Within DFT (r2SCAN), SrNi4O8 (R-3m) (start: r²SCAN) is found to have a band gap of the r2SCAN run from which G0W0 starts of 0.29 eV.
MnV2O5 (Cmcm) (start: r²SCAN) was studied in DFT (r2SCAN), where its band gap of the r2SCAN run from which G0W0 starts equals 1.53 eV.
Within DFT (r2SCAN), CrSbO4 (Cmmm) (start: r²SCAN) is found to have a band gap of the r2SCAN run from which G0W0 starts of 1.24 eV.